Simulation summary

Compound; Space group; Case; Method; Remark; Result
interstitial Y in a-SiN:H with 20 at.% H; -; charge state q = +1, lowest-energy site per supercell, averaged over supercells; r²SCAN; the glass is a bond-switching model; "QTAIM charge of Y 2.18 e; total magnetization 0 μB"
rhenium (Re); P6_3/mmc; Y substituting for Re at the I2 intrinsic stacking fault on (0001); r²SCAN; -; "QTAIM charge of Y in the site adjacent to the fault plane 1.49 e; shortest interatomic distance from Y at the site adjacent to the fault plane (closest site) 2.885 Å; QTAIM charge of Y at a site remote from the fault 1.44 e; shortest interatomic distance to Y at a site far from the fault 2.859 Å; relaxation volume far from the fault 10.1 Å³"
one Y atom on free-standing monolayer 1H-WS2 with two S vacancies, one in each face and as close as they can be; -; where it lands; r2SCAN+rVV10; -; "QTAIM charge of Y 1.55 e; Hirshfeld magnetic moment of Y 0.30 μB; total magnetization 1 μB; distance of closest approach between Y and W atoms 2.87 Å; distance of closest approach between Y and S atoms 2.98 Å"
one Y atom on a defect-free, freestanding hexagonal SiO2 bilayer; -; relaxed adsorption geometry; r2SCAN+rVV10; -; "QTAIM charge of Y 1.02 e; Hirshfeld magnetic moment of Y 0.14 μB; total magnetization 1 μB; distance of closest approach between Y and O atoms 2.52 Å"